DFT results

amorphous indium-gallium oxide (1:1 In:Ga), O atom (bonded to 3 In and 1 Ga; 3.43 Å from the defect) at interstitial H (charge +1; as a hydroxyl; nearest metals Ga at 2.4 Å, In at 2.6 Å, Ga at 2.9 Å, In at 3.0 Å and In at 3.2 Å)
functional: r2SCAN
remark: not checked against measurements; a learned potential made the glass; without the cell's charged background, about 0.2 eV higher per unit of positive charge; with the core hole its sign may differ
initial-state oxygen 1s core-electron binding energy minus its mean value in the film without defects: 0.34 eV
initial-state O 1s core-level binding energy shift relative to the same atom in the defect-free structure: 0.23 eV

amorphous phase of In-Ga-Zn-O with 3:1:1 cation stoichiometry, O atom (bonded to 4 In; 2.93 Å from the defect) at an O vacancy holding one H (charge -1; as H on metal; the missing O was bonded to 3 In and 1 Ga; nearest metals Ga at 1.7 Å, In at 2.4 Å, In at 2.6 Å, In at 2.9 Å and In at 3.4 Å)
functional: r2SCAN
remark: not checked against measurements; a learned potential made the glass; it may ionize in a larger cell; metals trap two of the electrons, and in HSE06 such forms are almost never as stable as charge +1; includes a lasting rearrangement of the glass; without the cell's charged background, about 0.2 eV higher per unit of positive charge; with the core hole its sign may differ
initial-state oxygen 1s core-electron binding energy minus its mean value in the film without defects: 0.45 eV
initial-state O 1s core-level binding energy shift relative to the same atom in the defect-free structure: 0.06 eV

amorphous phase of In-Ga-Zn-O with 4:2:3 cation stoichiometry, O atom (bonded to 2 In and 2 Zn; 3.31 Å from the defect) at an O vacancy (charge +2; the missing O was bonded to 2 In, 1 Ga and 1 Zn; nearest metals Zn at 2.0 Å, In at 2.3 Å, In at 2.4 Å, Ga at 2.5 Å and Ga at 2.7 Å)
functional: r2SCAN
remark: not checked against measurements; a learned potential made the glass; without the cell's charged background, about 0.2 eV higher per unit of positive charge; with the core hole its sign may differ
initial-state oxygen 1s core-electron binding energy minus its mean value in the film without defects: -0.31 eV
initial-state O 1s core-level binding energy shift relative to the same atom in the defect-free structure: 0.15 eV

amorphous In-Ga-Zn oxide (In:Ga:Zn = 1:1:4), O atom (bonded to 3 In and 1 Zn; 2.98 Å from the defect) at an O vacancy holding one H (charge +1; as H on metal; the missing O was bonded to 4 Zn; nearest metals Zn at 2.0 Å, Zn at 2.0 Å, Zn at 2.0 Å, Zn at 3.0 Å and Zn at 3.4 Å)
functional: r2SCAN
remark: not checked against measurements; a learned potential made the glass; without the cell's charged background, about 0.2 eV higher per unit of positive charge; with the core hole its sign may differ
initial-state oxygen 1s core-electron binding energy minus its mean value in the film without defects: 0.27 eV
initial-state O 1s core-level binding energy shift relative to the same atom in the defect-free structure: 0.21 eV

amorphous In-Ga-Zn oxide (In:Ga:Zn = 1:2:1), O atom (bonded to 1 In and 2 Ga; 3.70 Å from the defect) at an O vacancy holding one H (charge +1; as H on metal; the missing O was bonded to 3 Ga; nearest metals Ga at 1.7 Å, Ga at 2.7 Å, Zn at 3.2 Å, Ga at 3.3 Å and Zn at 3.5 Å)
functional: r2SCAN
remark: not checked against measurements; a learned potential made the glass; without the cell's charged background, about 0.2 eV higher per unit of positive charge; with the core hole its sign may differ
initial-state oxygen 1s core-electron binding energy minus its mean value in the film without defects: -0.58 eV
initial-state O 1s core-level binding energy shift relative to the same atom in the defect-free structure: -0.38 eV

amorphous phase of In-Ga-Zn-O with 5:1:3 cation stoichiometry, O atom (bonded to 2 In and 2 Zn; to 3 In and 1 Zn without the defect; 2.74 Å from the defect) at interstitial H (charge -1; as a hydroxyl; nearest metals Zn at 2.7 Å, In at 2.8 Å, In at 2.8 Å, In at 2.8 Å and Zn at 2.9 Å)
functional: r2SCAN
remark: not checked against measurements; a learned potential made the glass; it may ionize in a larger cell; metals trap two of the electrons, and in HSE06 such forms are almost never as stable as charge +1; includes a lasting rearrangement of the glass; without the cell's charged background, about 0.2 eV higher per unit of positive charge; with the core hole its sign may differ
initial-state oxygen 1s core-electron binding energy minus its mean value in the film without defects: -0.94 eV
initial-state O 1s core-level binding energy shift relative to the same atom in the defect-free structure: -0.81 eV

amorphous Ga-Zn oxide (Ga:Zn = 5:1), O atom (bonded to 3 Ga; 3.40 Å from the defect) at interstitial H (charge -1; as H on metal; nearest metals Ga at 1.5 Å, Ga at 2.0 Å, Ga at 3.2 Å, Zn at 3.3 Å and Ga at 3.6 Å)
functional: r2SCAN
remark: not checked against measurements; a learned potential made the glass; usually not the lowest form at this charge; includes a lasting rearrangement of the glass; without the cell's charged background, about 0.2 eV higher per unit of positive charge; with the core hole its sign may differ
initial-state oxygen 1s core-electron binding energy minus its mean value in the film without defects: -0.41 eV
initial-state O 1s core-level binding energy shift relative to the same atom in the defect-free structure: -0.62 eV

amorphous In-Ga-Zn oxide (In:Ga:Zn = 10:1:1), O atom (neighbours In at 2.13 Å (which has 6 O), In at 2.16 Å (5 O), In at 2.16 Å (6 O), In at 2.23 Å (5 O); 2.61 Å from the defect) at interstitial H (charge -1; as H on metal; nearest metals In at 1.8 Å, In at 2.1 Å, In at 2.8 Å, In at 2.8 Å and In at 2.8 Å)
functional: r2SCAN
remark: not checked against measurements; a learned potential made the glass; usually not the lowest form at this charge; without the cell's charged background, about 0.2 eV higher per unit of positive charge; with the core hole its sign may differ
initial-state oxygen 1s core-electron binding energy minus its mean value in the film without defects: 0.10 eV
initial-state O 1s core-level binding energy shift relative to the same atom in the defect-free structure: -0.51 eV

amorphous indium-gallium oxide (3:1 In:Ga), O atom (bonded to 3 In and 1 Ga; 3.06 Å from the defect) at an O vacancy holding one H (charge -1; as H on metal; the missing O was bonded to 1 In and 2 Ga; nearest metals Ga at 1.7 Å, Ga at 1.9 Å, In at 2.0 Å, In at 3.2 Å and Ga at 3.2 Å)
functional: r2SCAN
remark: not checked against measurements; a learned potential made the glass; it may ionize in a larger cell; metals trap two of the electrons, and in HSE06 such forms are almost never as stable as charge +1; without the cell's charged background, about 0.2 eV higher per unit of positive charge; with the core hole its sign may differ
initial-state oxygen 1s core-electron binding energy minus its mean value in the film without defects: 0.42 eV
initial-state O 1s core-level binding energy shift relative to the same atom in the defect-free structure: -0.31 eV

InGaZnO$_{4}$ in a low-density amorphous state at 4.75 g/cm³, O atom (bonded to 2 Ga and 1 Zn; 3.56 Å from the defect) at an O vacancy holding one H (charge -1; as H on metal; the missing O was bonded to 2 In, 1 Ga and 1 Zn; nearest metals Ga at 1.7 Å, Zn at 2.6 Å, In at 2.6 Å, In at 3.0 Å and Zn at 3.4 Å)
functional: r2SCAN
remark: not checked against measurements; a learned potential made the glass; it may ionize in a larger cell; metals trap two of the electrons, and in HSE06 such forms are almost never as stable as charge +1; includes a lasting rearrangement of the glass; without the cell's charged background, about 0.2 eV higher per unit of positive charge; with the core hole its sign may differ
initial-state oxygen 1s core-electron binding energy minus its mean value in the film without defects: 0.05 eV
initial-state O 1s core-level binding energy shift relative to the same atom in the defect-free structure: -0.07 eV

amorphous Ga-Zn oxide (Ga:Zn = 1:1), O atom (bonded to 2 Ga and 1 Zn; to 1 Ga and 2 Zn without the defect; 1.90 Å from the defect) at an O vacancy holding two H (charge 0; as two H on metals; the missing O was bonded to 2 Ga and 1 Zn; nearest metals Ga at 1.8 Å, Zn at 1.9 Å, Ga at 2.2 Å, Zn at 3.2 Å and Ga at 3.2 Å)
functional: r2SCAN
remark: not checked against measurements; a learned potential made the glass; with the core hole its sign may differ
initial-state oxygen 1s core-electron binding energy minus its mean value in the film without defects: -0.48 eV
initial-state O 1s core-level binding energy shift relative to the same atom in the defect-free structure: 0.30 eV

amorphous phase of In-Ga-Zn-O with 1:3:6 cation stoichiometry, O atom (bonded to 1 Ga and 2 Zn; 2.71 Å from the defect) at interstitial H (charge -1; as H on metal; nearest metals Ga at 1.6 Å, Ga at 2.3 Å, Zn at 2.6 Å, Zn at 3.1 Å and Zn at 3.3 Å)
functional: r2SCAN
remark: not checked against measurements; a learned potential made the glass; usually not the lowest form at this charge; without the cell's charged background, about 0.2 eV higher per unit of positive charge; with the core hole its sign may differ
initial-state oxygen 1s core-electron binding energy minus its mean value in the film without defects: -0.51 eV
initial-state O 1s core-level binding energy shift relative to the same atom in the defect-free structure: -0.16 eV